First-principles data

We ran BLYP on ordered WS1.5Se0.5 [P-3m1] (P-3m1 configuration, 5% heteroatomic pairs) (remark: doubtful: it includes the strain energy of another functional's geometry) and found that its formation energy is -0.74 eV per atom.
As measured, NiSe (phase not stated) has a formation enthalpy of -14.1 kcal/mol (298 K). When NiSe [F-43m] is calculated with rev-vdW-DF2, the formation energy is -0.19 eV per atom.
We ran MS2 on TiTaRu2 [P4/mmm] and found that its formation energy is -0.57 eV per atom.
When BaPbHf2O6 [I-42m] is calculated with SevenNet-0 (machine-learned potential), the formation energy is -3.01 eV per atom.